{"formula": "bare W(110) surface", "case": "tetrakis(ethylmethylamido)hafnium adsorbed on a full inhibitor layer of butylphosphonic acid (bound by BuPO3H2 → PC4H10O3* + ½ H2; 5.4 per nm²), less one molecule per cell,, 1.48 nm² supercell", "xc": "r2SCAN+rVV10", "remark": "not checked against measurements; the reference layer relaxed to a lower form", "molecular adsorption energy (negative if bound) [eV]": -0.71}
{"formula": "methylated amorphous SiO2 (a model of SiOCH), with 2.8 Si-CH3 and 1.4 OH per nm²", "case": "acetylacetone (enol) adsorbed, 1.45 nm² cell", "xc": "optB88-vdW//r2SCAN+rVV10", "remark": "not checked against measurements; one patch of a glass that a learned potential made; the slab may have a lower form", "molecular adsorption energy (negative if bound) [eV]": -1.01}
{"formula": "bare Ru(0001)", "case": "bis(cyclopentadienyl)ruthenium adsorbed on a full inhibitor layer of trimethoxy(propyl)silane (bound by Si(nPr)(OMe)3 → SiC6H15O3* + ½ H2; 1.9 per nm²), 1.57 nm² cell", "xc": "optB88-vdW//r2SCAN+rVV10", "remark": "not checked against measurements", "molecular adsorption energy (negative if bound) [eV]": -0.86}
{"formula": "amorphous Si3N4 film surface with NH2 and NH site densities of 4.3 and 4.3 nm⁻², respectively", "case": "H2 adsorbed on a full inhibitor layer of hexafluoroacetylacetone (enol) (bound by Hhfac + NH2* → C5HO2F6* + NH3; 1.7 per nm²), 1.16 nm² supercell", "xc": "optB88-vdW//r2SCAN+rVV10", "remark": "r2SCAN+rVV10 missed its lab check on layers' densities and losses; one patch of a glass that a learned potential made; the slab has a lower form", "molecular adsorption energy (negative if bound) [eV]": -0.09}
{"formula": "bare Cu(111) surface", "case": "bis(ethylcyclopentadienyl)ruthenium adsorbed on a full inhibitor layer of pyrrole (bound by pyrrole → C4H4N* + ½ H2; 4.0 per nm²), less one molecule per cell,, 1.48 nm² supercell", "xc": "r2SCAN+rVV10", "remark": "not checked against measurements", "molecular adsorption energy (negative if bound) [eV]": -1.11}
{"formula": "clean (100) surface of TiN", "case": "MoO2Cl2 adsorbed on a full inhibitor layer of bis(dimethylamino)dimethylsilane (bound by SiMe2(NMe2)2 → SiC4H12N* + C2H6N*; 1.1 per nm²), less one molecule per cell,, 1.78 nm² supercell", "xc": "r2SCAN+rVV10", "remark": "not checked against measurements; its electronic state is in doubt", "molecular adsorption energy (negative if bound) [eV]": -5.17}
{"formula": "amorphous HfO2 surface with an OH density of 6.7 nm⁻²", "case": "tetrakis(dimethylamido)hafnium adsorbed on a full inhibitor layer of ethanethiol (bound by EtSH + OH* → C2H5S* + H2O; 3.3 per nm²), 1.19 nm² supercell", "xc": "ωB97M-V//r2SCAN+rVV10", "remark": "not checked against measurements; one patch of a glass that a learned potential made", "molecular adsorption energy (negative if bound) [eV]": -1.00}
{"formula": "bare Mo(110)", "case": "pyridine adsorbed, 1.12 nm² cell", "xc": "r2SCAN+rVV10", "molecular adsorption energy (negative if bound) [eV]": -3.17}